DFT results

Calculations on a germanium-for-scandium substitution (site 1 of 2) in Y₃ScO₆ (space group R3̄) (1 in 4) with r2SCAN+rVV10 yield a net spin moment of the cell of 1 μB and a largest spin moment on one atom of 0.278 μB.
With PBEsol, we obtain for an antimony-for-silicon substitution in Gd₂SiO₅ (space group P2₁/c) (1 in 4) a net spin moment of the cell of 57 μB and a largest spin moment on one atom of 6.866 μB.
Calculations on a neutral O vacancy (next to 1 Hf and 1 Mn) in Ba3Hf2MnO9 (space group P-3m1) (30-atom cell) with BLYP yield a net spin moment of the cell of 7.995 μB and a largest spin moment on one atom of 3.533 μB.
With r2SCAN+D4, we obtain for a neutral As vacancy in CaGa2As2O7 (space group R32) (36-atom cell) a net spin moment of the cell of 3 μB and a largest spin moment on one atom of 0.620 μB.
With r²SCAN, we obtain for a bismuth-for-selenium substitution in ordered ZnS₀.₇₅Se₀.₂₅ (space group P6₃mc) (1 in 6) (remark: doubtful: the moment doesn't fit the electron count, so bands are partly filled on this k-mesh) a net spin moment of the cell of 0.750 μB and a largest spin moment on one atom of 0.175 μB.
With WC, we obtain for a neutral Bi vacancy (site 2 of 2) in CsRbMg2Bi2 (space group P4mm) (48-atom cell) (remark: doubtful) a net spin moment of the cell of 0.000 μB and a largest spin moment on one atom of 0.000 μB.
Calculations on Br substituting for S (site 3 of 5) in Zr2Sn3S5Se5 (space group P3m1) (1 in 15) with r2SCAN+D3(BJ)-ATM (remark: doubtful: the moment doesn't fit the electron count, so bands are partly filled on this k-mesh) yield a net spin moment of the cell of 0.622 μB and a largest spin moment on one atom of 0.115 μB.
Calculations on a chlorine-for-fluorine substitution in CrNiF₆ (space group R3̄) (1 in 24) with PBEsol yield a net spin moment of the cell of 0.000 μB and a largest spin moment on one atom of 1.786 μB.
Calculations on a neutral oxygen-site vacancy (4-fold site) in MnPt₃O₆ (space group Cmmm) (30-atom cell) with r²SCAN (remark: not the ground state) yield a net spin moment of the cell of 13.03 μB and a largest spin moment on one atom of 4.259 μB.
With PBEsol, we obtain for a neutral selenium-site vacancy (site 3 of 3) in ordered HfSe₁.₅Te₀.₅ (space group P2/m) (24-atom cell) (remark: doubtful: the moment doesn't fit the electron count, so bands are partly filled on this k-mesh) a net spin moment of the cell of 1.643 μB and a largest spin moment on one atom of 0.232 μB.
Calculations on a neutral Rh vacancy in Li2RhO2F (space group P-3m1) (54-atom cell) with GAM yield a net spin moment of the cell of 3 μB and a largest spin moment on one atom of 0.285 μB.
With PBEsol, we obtain for an arsenic-for-tellurium substitution (next to 6 Li and 3 Na) in NaLiTe (space group P6̄2m) (1 in 9) (remark: doubtful) a net spin moment of the cell of 0.085 μB and a largest spin moment on one atom of 0.012 μB.